DD-r²SCAN predicts that the point defect Re_Hf in monoclinic hafnia (net spin 0 μB at charge +3 and 1 μB at charge +2) (remark: the host also self-traps holes; such values missed their lab check) has a vertical emission energy if radiative (hole capture at charge +2) of 0.61 eV and a vertical photoionization energy (hole release from charge +3) of 2.47 eV.